Simulation summary

intermetallic ZrNi5 in Cmmm by DFT (r2SCAN) → N(E) within ~0.2 eV of E_F 0.987 states/eV per atom